Simulation summary

Crystal; Method; Calculated minimum direct band gap [eV]
marcasite RuP2; LDA; 0.915